Cd$_2$Ta$_2$O$_7$ in C2/m, monoclinic; r2SCAN-L; median energy of the optical transitions: 7.959 eV